FeVSe4 in Cm
functional: r²SCAN+rVV10
C11: 34.4 GPa
C12: 31.2 GPa
C13: 25.2 GPa
C22: 102 GPa
C23: 23.2 GPa
C33: 99.4 GPa

Ba3LaFe2O9 in P-3m1
functional: r²SCAN+U
B_0: 116 GPa

Zr-Pd-Au compound ZrPd₃Au₃ in P6₃/m, no. 176
functional: r2SCAN meta-GGA
minimum Pd–Au interatomic distance: 2.78 Å
minimum Zr–Pd interatomic distance: 2.82 Å

Ba-Rh-In compound Ba₃Rh₃In₂ in Pnma, no. 62
functional: r2SCAN meta-GGA
average Ba Bader charge: 1.14 e
average Rh Bader charge: -1.17 e
average In Bader charge: 0.05 e

barium ruthenium silicide (BaRuSi) in P4/nmm, no. 129
functional: r2SCAN meta-GGA
minimum Ru–Si interatomic distance: 2.37 Å
minimum Ba–Ru interatomic distance: 3.41 Å

Hf-Mn-Ag compound Hf₃Mn₂Ag in P4/mmm, no. 123
functional: r2SCAN meta-GGA
N(E_F) with SOC: 0.60 per eV per atom

Hf-Ta-In compound Hf₂TaIn in P4/mmm, no. 123
functional: r2SCAN meta-GGA
remark: metallic, and in good metals electrons carry most of the heat
electronic contribution to the thermal conductivity (WF law, PBEsol, 300 K): 17 W/m·K
bulk-to-shear modulus ratio: 2.81
longitudinal sound velocity: 3.73 km s⁻¹
shear sound velocity: 1.83 km s⁻¹
average sound speed v_avg: 2.06 km s⁻¹
T_D: 223 K
minimum lattice thermal conductivity κ_min: 0.54 W/m·K

Ba-Pd-In compound BaPd₂In₃ in Cmcm, no. 63
functional: r2SCAN meta-GGA
formation enthalpy: -0.64 eV/atom

manganese protactinium neptunium oxide (MnPaNpO₆) in C2/c, no. 15
functional: HSE06 hybrid DFT
theoretical band gap: 2.88 eV

C₁₂H₆N₄ in P2₁/c, no. 14
functional: r²SCAN+rVV10
electron DOS effective mass: 8.7 m0
effective density of states at the conduction band edge at 300 K: 6.5e+20 per cm³
splitting between the lowest and second-lowest conduction bands: 0.00 eV
hole effective mass m_h*: 11 m0
hole density-of-states effective mass: 9.7 m0
effective density of states at the valence band edge at 300 K: 7.6e+20 per cm³

yttrium zirconium silicide (YZr₂Si₂) in P4/mbm, no. 127
functional: r2SCAN meta-GGA
Drude plasma energy ħΩ_p: 2.97 eV
root-mean-square Fermi velocity: 2.81 ×10⁵ m/s
product of resistivity and mean free path: 16.6 ×10⁻¹⁶ Ω m²
lowest free-carrier plasma energy: 2.88 eV
maximum plasma frequency: 3.14 eV
ρλ along the most favorable axis: 15.4 ×10⁻¹⁶ Ω m²

K₃Zn₂Cl₂F₅ in I4/mmm, no. 139
functional: r2SCAN meta-GGA
formation enthalpy: -2.58 eV/atom